Calculated properties

Within DFT-HSE06, a neutral F interstitial in LiInRh4O8 (F-43m) (28-atom cell, from the pure elements) (remark: doubtful: it includes the strain energy of another functional's geometry) is found to have a formation energy of -0.06 eV.
A Cd-on-Au substitution (Cd$_{Au}$) in Ta$_4$AuSiC$_2$ (P$\bar{6}$m2) (1 out of 4) was studied in DFT-HSE06, where its density of states within about 0.4 eV of the Fermi energy equals 0.319 states/eV per atom.
HgZn$_2$Te$_3$ (P3m1) was studied in PET-OMat-S (machine-learned potential), where its arithmetic mean of the Voigt and Reuss shear moduli equals 17.95 GPa, its E$_{Hill}$ equals 46.61 GPa, its elastic tensor component C$_{11}$ equals 65.18 GPa, its elastic tensor component C$_{12}$ equals 25.58 GPa, its elastic tensor component C$_{13}$ equals 22.90 GPa and its elastic tensor component C$_{33}$ equals 74.29 GPa.
Co$_2$Ni$_2$GeSi$_3$ (Fmm2) was studied in DFT-PBEsol, where its longitudinal wave velocity of the polycrystalline aggregate equals 6.604 km/s, its aggregate shear-wave velocity V$_S$ equals 3.490 km/s and its θ$_D$ from the mean sound velocity equals 515.2 K.
MgRh$_2$In (Fm$\bar{3}$m) was studied in BLYP, where its density of states within about 0.4 eV of the Fermi energy equals 0.358 states/eV per atom.
the (11$\bar{2}$0) InBiO$_2$ surface (R$\bar{3}$m) (8.4 Å thick film) was studied in HISS, where its computed bandgap equals 0.00 eV.
Br substituting for W in hexagonal WSi2 (1 in 9) was studied in DFT-HSE06, where its computed E$_{gap}$ (HOMO-LUMO) equals 0.000 eV.
Within DFT-r2SCAN, a neutral Mg self-interstitial (Mg$_{i}$) in Mg$_2$Cd$_3$HgTe$_6$ (P$\bar{4}$m2) (24 atoms per supercell) is found to have a maximum host-atom displacement Δr$_{max}$ of 2.690 Å.
Within DFT-r2SCAN, a neutral Sr-on-K antisite in K2SrCr2O8 (R-3m) (26-atom cell) (remark: doubtful: the cell's symmetry or starting geometry may have kept it from a lower structure) is found to have an average nearest-neighbor outward relaxation at the defect site of -0.076 Å and a maximum host-atom displacement Δr$_{max}$ of 0.175 Å.
A Sc-on-Sn substitution (Sc$_{Sn}$) (10-fold site) in Pt$_2$Sn$_3$ (P6$_3$/mmc) (16.7% Sc-doped) was studied in HSE12s, where its density of states within about 0.4 eV of the Fermi energy equals 0.236 states/eV per atom.
Within DFT-r2SCAN, the (11$\bar{2}$0) trigonal barium silicide surface (10.1 Å thick film) is found to have a density of states within about 0.2 eV of the Fermi energy of 0.270 states/eV per atom.
Within MS0, the (100) Sr$_2$Ti$_2$As$_2$OF$_2$ surface (I4/mmm) (8.0 Å thick film) is found to have an EA of 2.41 eV.
Within SOGGA, the (110) TaNbCo surface (Fmmm) (8.5 Å thick film) is found to have a density of states within about 0.2 eV of the Fermi energy of 1.127 states/eV per atom.
Within r2SCAN+rVV10, the (100) CrRh surface (Cmmm) (5.7 Å thick film) is found to have a surface energy per unit area of 3.23 J m⁻².
Within BLYP, the (11$\bar{2}$0) MgPb$_3$SnS$_5$ surface (R3m) (8.1 Å thick film) (remark: doubtful: it includes the strain energy of another functional's geometry) is found to have a surface energy per unit area of 0.08 J m⁻².
A freestanding sheet of Ti$_2$PS$_2$ (R$\bar{3}$m) (3L) was studied in optB88-vdW, where its density of states within about 0.2 eV of the Fermi energy equals 0.493 states/eV per atom.
Zr$_3$S$_2$Te$_2$Se$_2$ (P1) was studied in r2SCAN+D3(BJ), where its formation energy equals -1.49 eV per atom.
Within r2SCAN+D3(BJ)-ATM, a Rb-on-Sr substitution (Rb$_{Sr}$) in SrTiVO$_5$ (C2/c) (1 out of 4) (remark: doubtful: the cells may differ in a second way, such as a distortion that only some of them made, so their differences needn't come from the stated change) is found to have a density of states within about 0.4 eV of the Fermi energy of 0.140 states/eV per atom, a spin polarization near E$_F$ of 91.36 % and a maximum local spin moment of 0.987 μ_B.
The neutral Zn vacancy (V$_{Zn}$) (next to 4 Al and 8 Zn) in Zn$_3$Al (P4/mmm) (32-atom supercell, Al-rich conditions) was studied in SOGGA (remark: doubtful), where its formation energy equals 0.55 eV.
Within DFT-r2SCAN, LaRuCo$_2$ (R3m) is found to have a computed bandgap of 0.00 eV.
Sb substituting for Sn (site 2 of 3) in LuMn6Sn6 (P6/mmm) (1 in 18) was studied in DFT-r2SCAN, where its length of lattice vector a equals 5.645 Å, its c equals 9.124 Å, its mean dopant-site bond length (CN = 6) equals 2.819 Å and its relative change in volume per atom equals -0.222 %.
KSnFI$_2$ (P2$_1$/m) was studied in r2SCAN+rVV10, where its orientationally averaged effective hole mass (harmonic average) equals 1.052 m_e.
The (11-20) surface of Cr2InCl6 (P-31m) (12.4 Å film) was studied in DFT-PBEsol, where its density of states within about 0.2 eV of the Fermi energy equals 0.417 states/eV per atom, its spin polarization near E$_F$ equals 100 % and its maximum local spin moment equals 3.244 μ_B.
Within DFT-HSE06, a Zr-on-Sr substitution (Zr$_{Sr}$) in SrZn$_4$Si$_3$ (P4/mmm) (1 out of 4) is found to have a density of states within about 0.4 eV of the Fermi energy of 0.209 states/eV per atom.
A Ru-on-Ir substitution (Ru$_{Ir}$) in LaIrO$_4$ (P2$_1$/c) (1 out of 4) was studied in DFT-HSE06 (remark: doubtful: the cells may be in different spin or electronic states, so their differences needn't come from the stated change), where its density of states within about 0.4 eV of the Fermi energy equals 0.036 states/eV per atom.
The neutral Mo vacancy (V$_{Mo}$) in MoMn$_2$Co (Fm$\bar{3}$m) (32 atoms per supercell) was studied in DFT-r2SCAN (remark: doubtful), where its density of states within about 0.4 eV of the Fermi energy equals 0.594 states/eV per atom, its spin polarization near E$_F$ equals -9.89 %, its M$_{tot}$ per cell equals 43.67 μ_B and its maximum local spin moment equals 3.072 μ_B.
Within DFT-r2SCAN, a Sr-on-Ca substitution (Sr$_{Ca}$) in Ca$_2$PdZn$_4$Si$_3$ (P$\bar{4}$m2) (1 out of 8) is found to have a length of lattice vector a of 4.099 Å, a c of 10.66 Å, a mean dopant-site bond length (CN = 16) of 3.280 Å and a relative change in volume per atom of 0.999 %.
Within MACE-MPA-0 (machine-learned potential), the (001) CsTlF$_2$ surface (C2/m) (5.4 Å thick film) is found to have a surface energy per unit area of 0.16 J m⁻².
the (11$\bar{2}$0) AuPd$_2$InSn$_2$ surface (P$\bar{3}$m1) (9.1 Å thick film) was studied in PET-MAD-S 1.6 (machine-learned potential), where its surface energy per unit area equals 0.76 J m⁻².
Within optPBE-vdW, Na4FeO3 (Cc) is found to have a maximum local spin moment of 3.312 μ_B.
Within DFT-PBEsol, the (0001) Pt$_2$AgTe$_3$ surface (P$\bar{3}$m1) (15.5 Å thick film) is found to have a surface energy per unit area of 0.23 J m⁻².
Within DFT-PBEsol, the (110) Mg$_3$Pd$_2$In surface (P4/mmm) (6.6 Å thick film) is found to have an E$_{vac}$ − E$_F$ of 4.02 eV.